Computed values

In5N2Sb3 (I-4m2), +1.6% biaxial strain in the (001) plane, other dimensions held
functional: PBE
density of states within about 0.2 eV of the Fermi level: 0.378 states/eV per atom
energy relative to the unstrained cell: 4.451 meV/atom
mean in-plane stress, positive in tension: 1.672 GPa